formula	space group	case	functional	remark	surface energy [J/m²]
W2Mo	Cmme	(110) surface, 6.4 Å film	PBEsol	doubtful: it includes the strain energy of another functional's geometry	3.86